Formula	System	Theory	Remark	Result
N-decorated O vacancy near the interface of amorphous Al2O3 on amorphous InGa3Zn2O8	within non-crystalline Al2O3, 0.7 Å from interface no. 1	HISS	one site in one model; includes a wider rearrangement of the stack; its depth differs with its charge; the same calculation in HSE06 missed its lab check	E_t − E_v (+3/+2), a-InGa3Zn2O8 1.20 eV
V_O–2H complex near the interface of a-HfO2 on a-InGa3Zn2O8	within non-crystalline HfO2, 0.2 Å from interface no. 1	DFT (r2SCAN)	one site in one model; one charge is only metastable; the passivant doesn't stay bonded at the defect; the same calculation in HSE06 missed its lab check	E_t − E_v (+4/+2), a-InGa3Zn2O8 2.44 eV